Calculated properties

PBEsol on HSE06 geometries run on hexagonal GaN, germanium-on-nitrogen substitution (Ge_N), charge 0, spin 1/2, about C1 symmetry, nucleus: Ga with 4 N at 1.92 to 1.95 Å, 5.01 Å from the atom with the most spin (remark: the isotropic part lacks core polarization) finished: Fermi contact term for ⁶⁹Ga = 26.5 MHz, ⁶⁹Ga anisotropic hyperfine parameter b (A∥ = a + 2b) = 3.74 MHz